DFT results

formula  system  method  remark  ground-state Bader charge of Br [e]  Bader charge on core-ionised Br, counting the hole's positive charge [e]  ΔN_Bader of the adsorbate (core-hole state minus ground state, overestimates charge transfer)
H-covered Ru(0001) (θ = 1 ML, fcc sites)  Br atom (bonded to 3 Ru of the surface) of adsorbed atomic Br, θ = 0.99 nm⁻²  r2SCAN on r2SCAN+rVV10 geometries  a bond of the surface opens  -0.31  0.06  0.63